DFT results

[DFT-LDA] Sr3SeTe2 (P-3m1) (remark: without LO-TO splitting): top zone-centre optical mode = 169 cm^-1